Calculated properties

SG4 gives a neutral Ca interstitial (Ca_i) in tetragonal Ca2Ir4ZnP3 [P-4m2, #115] (simulation box of 30 atoms) a D(E) averaged from about 0.4 eV below to about 0.4 eV above EF of 0.374 states/eV per atom. PBEsol gives Sn replacing Bi (SnBi) in orthorhombic Cu3BiS4 [Pmn2_1, #31] (site fraction 1/4) a D(E) averaged from about 0.4 eV below to about 0.4 eV above EF of 0.576 states/eV per atom. HISS gives Sc substituting for Ti in Ti3AlC [Pm-3m] (1 in 24) a D(E) averaged from about 0.4 eV below to about 0.4 eV above EF of 0.432 states/eV per atom. optPBE-vdW predicts that Ca replacing Sr (CaSr) (next to 6 P and 8 Pd) in orthorhombic Sr2Pd3P3 [Immm, #71] (doped with 25% calcium) has a D(E) averaged from about 0.4 eV below to about 0.4 eV above EF of 0.380 states/eV per atom. PBEsol gives K substituting for La (14-fold site) in La4YCu5 [P4/mmm] (25% K) a D(E) averaged from about 0.4 eV below to about 0.4 eV above EF of 0.912 states/eV per atom. r2SCAN gives Se replacing C (SeC) (site 1 of 2) in ε-Fe2N-type W2C (site fraction 1/9) a D(E) averaged from about 0.4 eV below to about 0.4 eV above EF of 0.499 states/eV per atom. optB88-vdW predicts that Zn replacing Ga (ZnGa) (next to 1 Ga and 3 Pt) in triclinic Y3PtGa3 [P-1, #2] (site fraction 1/12) has a D(E) averaged from about 0.4 eV below to about 0.4 eV above EF of 0.736 states/eV per atom. r²SCAN+SOC predicts that Ga replacing Si (GaSi) (site 5 of 5) in trigonal PtNi3Si5 [P3m1, #156] (site fraction 1/20) has a D(E) averaged from about 0.4 eV below to about 0.4 eV above EF of 0.283 states/eV per atom. r²SCAN+rVV10 gives a neutral vacant Y site (VY) in hexagonal YNi2Zn3 [P6/mmm, #191] (simulation box of 36 atoms) a D(E) averaged from about 0.4 eV below to about 0.4 eV above EF of 0.550 states/eV per atom. PBEsol gives a neutral Ag-on-Cu antisite defect (AgCu) (site 1 of 3) in monoclinic CaAg2Cu9 [C2/m, #12] (simulation box of 36 atoms) a D(E) averaged from about 0.4 eV below to about 0.4 eV above EF of 0.325 states/eV per atom. LDA predicts that Mo replacing Si (MoSi) (12-fold site) in C49-TiSi2 (doped with 25% molybdenum) has a D(E) averaged from about 0.4 eV below to about 0.4 eV above EF of 0.499 states/eV per atom. r2SCAN gives triclinic Ag2In9Pb [P1, #1] (middle pair) a D(E) averaged from about 0.4 eV below to about 0.4 eV above EF of 0.417 states/eV per atom. LDA gives tetragonal Pt2CuZn [P4/mmm, #123] a D(E) averaged from about 0.4 eV below to about 0.4 eV above EF of 0.565 states/eV per atom. HSE06 gives a neutral vacant Nb site (VNb) (site 2 of 2) in monoclinic Nb6O [C2/m, #12] (simulation box of 28 atoms) a D(E) averaged from about 0.4 eV below to about 0.4 eV above EF of 0.551 states/eV per atom. SOGGA11 predicts that Se replacing S (SeS) (site 4 of 8) in triclinic Ta2WSnS8 [P1, #1] (site fraction 1/16) has a D(E) averaged from about 0.4 eV below to about 0.4 eV above EF of 0.353 states/eV per atom. BEEF-vdW predicts that triclinic Ti2Nb4CN5 [P1, #1] has a D(E) averaged from about 0.4 eV below to about 0.4 eV above EF of 0.446 states/eV per atom. LDA gives PtAu4 [I4/m] a D(E) averaged from about 0.4 eV below to about 0.4 eV above EF of 0.358 states/eV per atom. r2SCAN predicts that orthorhombic Pd5PtGe3 [Amm2, #38] has a D(E) averaged from about 0.4 eV below to about 0.4 eV above EF of 0.229 states/eV per atom, a G_Hill of 48.10 GPa, an isotropic Young's modulus in the Voigt–Reuss–Hill (VRH) scheme of 132.1 GPa, a mixing enthalpy with respect to P-62m Pt2Ge and P-62m Pd2Ge of -22.07 meV per atom, a Hill-averaged Poisson ratio of 0.373 and a polycrystalline longitudinal sound velocity of 4.545 km/s. r2SCAN gives a neutral Fe-on-Y antisite defect (FeY) in orthorhombic Y2FeC4 [Ibam, #72] (simulation box of 28 atoms) a D(E) averaged from about 0.4 eV below to about 0.4 eV above EF of 0.244 states/eV per atom, a spin polarization P close to the Fermi level of -4.12 %, a total spin moment per cell of 5.032 μ_B and a largest atomic spin magnetic moment of 3.129 μ_B. HSE03 predicts that cubic Rh7Al [Fm-3m, #225] has a D(E) averaged from about 0.4 eV below to about 0.4 eV above EF of 0.687 states/eV per atom. rMS-RPBEl predicts that MgCu2-type LaCo2 has a D(E) averaged from about 0.4 eV below to about 0.4 eV above EF of 0.849 states/eV per atom, a spin polarization P close to the Fermi level of -32.99 % and a largest atomic spin magnetic moment of 1.028 μ_B. vdW-DF3-opt2 predicts that orthorhombic Ti4SiC2S [Amm2, #38] has a D(E) averaged from about 0.4 eV below to about 0.4 eV above EF of 0.372 states/eV per atom. r²SCAN+rVV10 gives a neutral Au vacancy in Au2AgSn [P4/mmm] (32-atom cell) a D(E) averaged from about 0.4 eV below to about 0.4 eV above EF of 0.305 states/eV per atom. MVS gives monoclinic La6AsS5 [C2/m, #12] a D(E) averaged from about 0.4 eV below to about 0.4 eV above EF of 0.478 states/eV per atom. HSE12 predicts that W replacing Ti (WTi) in C11b Ti2Pd (site fraction 1/18) has a D(E) averaged from about 0.4 eV below to about 0.4 eV above EF of 0.432 states/eV per atom. HSE06 predicts that a neutral C interstitial defect (C_i) in tetragonal HfTi2Si2 [P4/mbm, #127] (simulation box of 30 atoms) has a D(E) averaged from about 0.4 eV below to about 0.4 eV above EF of 0.451 states/eV per atom. PBEsol predicts that a neutral Cr-on-Pd antisite defect (CrPd) (site 4 of 5) in tetragonal CrPd14Te [P4/mmm, #123] (simulation box of 32 atoms) has a D(E) averaged from about 0.4 eV below to about 0.4 eV above EF of 1.150 states/eV per atom, a spin polarization P close to the Fermi level of 23.32 %, a total spin moment per cell of 8.835 μ_B and a largest atomic spin magnetic moment of 2.923 μ_B. PBEsol gives a neutral vacant La site (VLa) (14-fold site) in tetragonal La5In2As [I4/mcm, #140] (simulation box of 32 atoms) a D(E) averaged from about 0.4 eV below to about 0.4 eV above EF of 0.926 states/eV per atom. r²SCAN+SOC predicts that tetragonal BaSr2Ca3 [P4/mmm, #123] has a D(E) averaged from about 0.4 eV below to about 0.4 eV above EF of 1.408 states/eV per atom. HSE06 gives a neutral Ru vacancy (14-fold site) in Ru3PtGa4 [R-3m] (32-atom cell) a D(E) averaged from about 0.4 eV below to about 0.4 eV above EF of 0.263 states/eV per atom. r2SCAN gives a neutral Au-on-Y antisite defect (AuY) in hexagonal Mg3Y3Au2Ga [P-62m, #189] (simulation box of 27 atoms) a D(E) averaged from about 0.4 eV below to about 0.4 eV above EF of 0.581 states/eV per atom. r²SCAN+rVV10+SOC gives TaS2 [R-3m] a D(E) averaged from about 0.4 eV below to about 0.4 eV above EF of 0.464 states/eV per atom.